Simulation summary

- AsP$_{3}$ [No. 146]: DFT (PBEsol) mean atomic volume 19 Å^3/atom
- HfSc$_{2}$Se$_{4}$ [No. 65]: DFT (PBEsol) mean atomic volume 22 Å^3/atom
- AlGa$_{4}$N$_{4}$Sb [No. 44]: DFT (r2SCAN) mean atomic volume 14 Å^3/atom
- MgNa$_{2}$SiTe$_{4}$ [No. 121]: r2SCAN+D4 mean atomic volume 29 Å^3/atom